Calculated properties

gaseous SbH2Et⁻, doublet, anion of: ethyldihydridoantimony
functional: ωB97X-D3(BJ)
remark: the ion is at best metastable
shortest center-to-ligand Sb-H distance: 1.736 Å
largest Sb–H separation between centre and ligand: 1.828 Å
Sb–C interatomic distance (central atom to ligand): 2.321 Å
smallest carbon–antimony–hydrogen angle: 82 deg
largest angle subtended at Sb by C and H: 132 deg
H–Sb–H interatomic angle: 84 deg